Simulation summary

TaNbCrMn (P4mm) | DFT-r2SCAN | DOS(E_F) (with SOC) 0.48 per eV per atom | SOC-corrected cohesive energy 5.12 eV per atom
La2MgIr3Sn4 (P-4m2) | DFT-r2SCAN | DOS(E_F) (with SOC) 0.60 per eV per atom
ScPt₉Ga₂ (P4/mmm, No. 123) | DFT-r2SCAN | DOS(E_F) (with SOC) 0.66 per eV per atom
Ir3B2 (Imma) | DFT-r2SCAN | DOS(E_F) (with SOC) 0.31 per eV per atom | SOC-corrected cohesive energy 6.53 eV per atom
YAu₄Zn₆ (P6̄m2, No. 187) | DFT-r2SCAN | DOS(E_F) (with SOC) 0.36 per eV per atom
Ge2SbO6 (C2/c) | DFT-r2SCAN | DOS(E_F) (with SOC) 0.09 per eV per atom
La₂Au₄ZnBi (P3̄m1, No. 164) | DFT-r2SCAN | DOS(E_F) (with SOC) 0.32 per eV per atom
Nb4Pd4Pt3 (C2/m) | DFT-r2SCAN | DOS(E_F) (with SOC) 0.56 per eV per atom